First-principles data

[PBEsol on HSE06 geometries] beta-Si3N4 [P63/m], B on Si's site next to Hf on Si's site, charge 0, spin 1/2, about Cs symmetry, nucleus: Si with 4 N at 1.73 to 1.76 Å, 3.2 Å from the atom with the most spin, mean of 2 alike (remark: the isotropic part lacks core polarization): ²⁹Si isotropic hf coupling (Axx + Ayy + Azz)/3 = 5.11 MHz, anisotropic part b of the silicon-29 hyperfine interaction (where A∥ = a + 2b) = -0.48 MHz
[HSE06] α-quartz SiO2 [P3221], Al on Si's site next to S on O's site, charge +2, spin 1/2, about C1 symmetry, nucleus: Si with 3 O at 1.58 to 1.59 Å and 1 S at 2.35 Å, 2.35 Å from the atom with the most spin (remark: the isotropic part lacks core polarization): ²⁹Si isotropic hf coupling (Axx + Ayy + Azz)/3 = 19.4 MHz, anisotropic part b of the silicon-29 hyperfine interaction (where A∥ = a + 2b) = 0.72 MHz
[r2SCAN on HSE06 geometries] 4H-silicon carbide, pair made of N at the C position and Ti at the Si position (N_C–Ti_Si), 4H polytype, charge 0, spin 1/2, on the hexagonal site of C and the quasi-cubic site of Si, about Cs symmetry, nucleus: Si with 4 C at 1.85 to 1.91 Å, 3.22 Å from the atom with the most spin, mean of 2 alike (remark: the isotropic part lacks core polarization): ²⁹Si isotropic hf coupling (Axx + Ayy + Azz)/3 = -12.7 MHz, anisotropic part b of the silicon-29 hyperfine interaction (where A∥ = a + 2b) = -0.71 MHz
[r2SCAN on HSE06 geometries] diamond cubic Si [Fd-3m], S on Si's site next to Sb on Si's site, charge 0, spin 1/2, about C3v symmetry, nucleus: Si with 1 S at 2.31 Å and 3 Si at 2.33 to 2.35 Å, with the most spin, mean of 3 alike (remark: the cell is far too small for this state; the isotropic part lacks core polarization): ²⁹Si isotropic hf coupling (Axx + Ayy + Azz)/3 = -33.6 MHz, anisotropic part b of the silicon-29 hyperfine interaction (where A∥ = a + 2b) = -9.46 MHz